We ran ωB97M-V without VV10//ωB97X-D3(BJ) on gaseous Se(NH2)(OtBu) (name: amido(tert-butoxo)selenium) (remark: not checked against measurements) and found that its mean static electronic polarisability is 13.8 Å^3. When La on Al's site next to a vacancy of O in α-Al2O3 (R-3c) (net spin 0 μB at charge +2 and 1 μB at charge +1, in a metastable form at charge +1) is calculated with HISS, the ΔQ in the one-dimensional configuration coordinate diagram (+2/+1) is 1.89 amu^½ Å and the largest single-atom relaxation between charge states +2 and +1 is 0.21 Å.